Computed values

According to HSE06 ΔSCF, a Si atom (bonded to 1 H at 1.46 Å, 2 O at 1.62 to 1.65 Å and 1 N at 1.72 Å; bonded to the added H; 1.8 Å into the amorphous SiO2 from the interface at the Si face (0001) of 4H-SiC) at an O vacancy with added H (charge 0; spin moment 1 μB; 1.6 Å into the amorphous SiO2 from the interface at the Si face (0001) of 4H-SiC) in a stack of nitrided SiO2 on the (0001) and (000-1) faces of 4H-SiC (remark: atoms' shifts narrowly missed their lab check; one small model of the interface; the mean of any spin-split line; a lower structure may be missing; the frozen core made Si's shifts 12% too large in test molecules) has a Si 2p core-level shift relative to the same atom in the defect-free structure of -0.59 eV.